Simulation summary

formula, case, functional, shortest bond from adsorbate C to surface Ir [Å], longest C-C bond length within the adsorbate [Å], C-H bond length within the adsorbate [Å]
CCHCHC adsorbed on Ir(111) precovered with 3.9 O per nm², 1.03 nm² cell, rev-vdW-DF2, 2.00, 1.48, 1.09